First-principles data

Task: estimate the DD-r²SCANH with spin-orbit coupling result for NbAl3N4 in P6_3/mmc, #194.
Answer: calculated VBM–CBM gap 2.58 eV

Q: What does DFT-HSE06 give for HgCuSi3P5 in C2, #5?
A: The calculated VBM–CBM gap is 1.20 eV.

Q: What does HSE06 with spin-orbit coupling where it matters, averaged at 300 K, over all directions give for PbSr3Se4 in Pm-3m, #221 (carriers: holes)?
A: The avg. mh* at the HSE06 level is 0.14 mₑ.

Q: What does DFT-r2SCAN give for Al6Be3Co2Th (20-21) in P6/mmm, #191 (no spin)?
A: The E_vac − EF is 4.41 eV.

Q: What does DFT-PBEsol give for Pd2Ag2O7 in Fd-3m, #227?
A: The formation energy is -0.26 eV per atom.

Task: estimate the r²SCAN+U result for FeMgO2 in Pmma, #51.
Answer: net magnetization 0.00 μB per atom

Q: What does RPBE give for Ga5Fe6 (023) in C2/m, #12?
A: The E_ads(O) from RPBE is -0.54 eV.

Q: What does r²SCAN+rVV10 give for the (102) surface of MgGa2SnAs4 in I-42m?
A: The E_surf is 0.79 J/m².

Q: What does r²SCAN+rVV10 give for CsRbAuTl2In4 in I4mm?
A: The bulk elastic modulus is 22 GPa.

Q: What does DFT-r2SCAN give for the (102) surface of BaLa2Co2ThO8 in P4/mmm?
A: The VBM depth below vacuum is 3.75 eV.

Q: What does r²SCAN+rVV10 give for Hf6TaIn3C6Bi2 in P-3m1, #164?
A: The volume is 17.2 Å3/atom.

Q: What does DFT-r2SCAN give for In3SbTe2 in P-3m1?
A: The formation energy is -0.30 eV per atom.

Task: estimate the DFT-r2SCAN result for Ni2Fe5Nb4Si in C2/m, #12.
Answer: bulk elastic modulus 185 GPa

Q: What does DFT-r2SCAN give for Mn5RuN2 in Cmmm?
A: The formation energy is -0.39 eV per atom.

Task: estimate the r²SCAN+rVV10 result for Cu2NaGeSe4 in I-42m, #121.
Answer: volume 22.7 Å3/atom

Task: estimate the r²SCAN+rVV10 result for SnCaTeO6 in P-31c, #163.
Answer: bulk elastic modulus 112 GPa